Computed values

Li2NbSe2 [P-4m2], +2.4% biaxial strain in the (001) plane | rSCAN | D(E) averaged from about 0.2 eV below to about 0.2 eV above EF 0.775 states/eV per atom | energy difference ΔE with respect to the unstrained lattice 4.885 meV atom⁻¹ | mean in-plane normal stress in the tension-positive convention 1.501 GPa
TiScH4 [R-3m] | WC | D(E) averaged from about 0.2 eV below to about 0.2 eV above EF 0.332 states/eV per atom
fluorite-type TiH2, pressurized to 9 GPa | DFT-LDA | D(E) averaged from about 0.2 eV below to about 0.2 eV above EF 0.527 states/eV per atom | average Fermi velocity 2.043 10⁵ m/s
Mo2WZrN4 [P-3m1] | DFT (PBEsol) | D(E) averaged from about 0.2 eV below to about 0.2 eV above EF 0.376 states/eV per atom
AuO2 [R-3m] | r2SCAN meta-GGA | D(E) averaged from about 0.2 eV below to about 0.2 eV above EF 0.731 states/eV per atom | average Fermi velocity 2.431 10⁵ m/s
rock-salt ZrN [Fm-3m] | revTPSS | D(E) averaged from about 0.2 eV below to about 0.2 eV above EF 0.329 states/eV per atom | average Fermi velocity 10.30 10⁵ m/s
ScNi [Pm-3m], biaxially strained by +3% in the (001) plane, cell otherwise fixed | MS2 (remark: doubtful: the k-mesh, or the interpolation on it, may be too coarse) | D(E) averaged from about 0.2 eV below to about 0.2 eV above EF 0.690 states/eV per atom
Pb2TiRuO6 [P4/mmm] | r2SCAN meta-GGA | D(E) averaged from about 0.2 eV below to about 0.2 eV above EF 0.372 states/eV per atom
FeMo [P4/mmm] | DFT (PBEsol) | D(E) averaged from about 0.2 eV below to about 0.2 eV above EF 0.800 states/eV per atom | spin polarization near the Fermi level -19.17 % | maximum spin magnetic moment on a single atom 2.561 μ_B
Zn2NaGe2 [I4/mmm], pressurized to 0.5 GPa | r2SCAN+D3(BJ) | D(E) averaged from about 0.2 eV below to about 0.2 eV above EF 0.193 states/eV per atom
HfTiN2 [Pmmn], +3% biaxial strain in the (001) plane | DFT (PBE) | D(E) averaged from about 0.2 eV below to about 0.2 eV above EF 0.387 states/eV per atom
TiVO4 [Cmmm], -2.4% biaxial strain in the (100) plane | DFT (PBEsol) | D(E) averaged from about 0.2 eV below to about 0.2 eV above EF 0.433 states/eV per atom | spin polarization near the Fermi level 91.79 % | maximum spin magnetic moment on a single atom 0.706 μ_B | energy difference ΔE with respect to the unstrained lattice 23.61 meV atom⁻¹ | mean in-plane normal stress in the tension-positive convention -16.39 GPa